When Pd2Au6Ga [P-1] is calculated with DFT-r2SCAN, the electrons per atom (filled shells, Pd 4d) is 9.4, the band centre from the Fermi level (filled shells, Pd 4d) is -2.42 eV, the electrons per atom (filled shells, Au 5d) is 9.7, the band centre from the Fermi level (filled shells, Au 5d) is -4.43 eV, the electrons per atom (filled shells, Ga 4s) is 1.4 and the band centre from the Fermi level (filled shells, Ga 4s) is -6.74 eV.
We ran DFT-r2SCAN on the strontium gold zinc germanide SrAu2ZnGe [Imm2] and found that its electrons per atom (filled shells, Ge 4p) is 3.7 and its band centre from the Fermi level (filled shells, Ge 4p) is -3.05 eV.
When the barium iridium niobium oxide Ba4Ir3NbO12 [R-3m] is calculated with DFT-r2SCAN, the electrons per atom (filled shells, Ba 5p) is 5.9, the band centre from the valence band top (filled shells, Ba 5p) is -12.30 eV, the electrons per atom (filled shells, Ir 5d) is 6.8, the band centre from the valence band top (filled shells, Ir 5d) is -3.79 eV, the electrons per atom (filled shells, Nb 4d) is 2.6 and the band centre from the valence band top (filled shells, Nb 4d) is -5.26 eV.
We ran r2SCAN+rVV10 on C10H14Cu2I2N4Se2 [P2_1/c] and found that its electrons per atom (filled shells, H 1s) is 0.6, its band centre from the valence band top (filled shells, H 1s) is -7.23 eV, its electrons per atom (filled shells, Se 4p) is 4.4, its band centre from the valence band top (filled shells, Se 4p) is -3.10 eV, its electrons per atom (filled shells, I 5p) is 5.6 and its band centre from the valence band top (filled shells, I 5p) is -2.51 eV.